Computed values

In the lab, ThGeO4 (I41/amd) shows a density of 7.16 g/cm³ (zircon (β), X-ray density).
Task: estimate the r2SCAN result for tetragonal ThGeO4 (thorium orthogermanate) (I41/amd).
Answer: theoretical density 7.09 g/cm3, formation energy with respect to competing phases -9 meV per atom and E_coh per atom 6.55 eV atom⁻¹

Task: estimate the PBE result for rhombohedral KNi2Te3 (R-3m).
Answer: theoretical density 5.21 g/cm3, formation energy with respect to competing phases 28 meV per atom and E_coh per atom 3.32 eV atom⁻¹